Computed values

Formula, Space group, System, Functional, Remark, Result, measured
N2SiZn, R-3m, -, PBE0, -, calculated band gap 4.25 eV, -
Cl3Ga4N3, Cm, "atomically thin sheet, 1 layer thick", DFT (LDA), doubtful, CBM depth below vacuum 4.91 eV, -
CoGeNiSi, Pmn2_1, -, DFT (PBEsol), -, formation energy -0.48 eV/atom, -
GaSe, -, "neutral selenium vacancy defect (VSe) in a sheet, 36-atom simulation cell", revPBE+D3(BJ), -, ionization energy 5.39 eV, -
orthorhombic Ag3Sn, -, -, DFT (PBE), -, lattice constant a 4.900 Å; b 6.062 Å; lattice parameter c 5.238 Å; density ρ 9.440 g/cm3; mean nearest-neighbour distance 2.982 Å; shortest interatomic distance 2.973 Å, "a = 2.99, c = 4.81 Å (on the paper's own axes), density 9.83 g/cm³ (aged filings)"
(110) chalcopyrite AlCuTe2 surface, -, film 4.2 angstroms in thickness, WC, -, CBM depth below vacuum 3.40 eV, -
GaB3As3Sb, Pmm2, "Zn substituting for B (site 2 of 3), 1 in 12", PET-MAD-S 1.6 (machine-learned potential), -, ΔE_sub -0.16 eV, -
BrGe2P, -, "lithium substituting for germanium (LiGe) (3-fold site) in a sheet, with 6.25% lithium", DFT (PBE), -, vacuum work function 5.47 eV, -